Simulation summary

Within r2SCAN+rVV10, tetragonal (P42/nmc) ZrO2 with Al on 6.25% of the cation sites and Ta on 6.25% of the cation sites (clamped to the polar phase's (001) plane at 0% biaxial strain, in its own lowest orientation, one quasi-random Zr28Al2Ta2O64 cell) is found to have an average first-shell bond length of Al of 1.808 angstrom.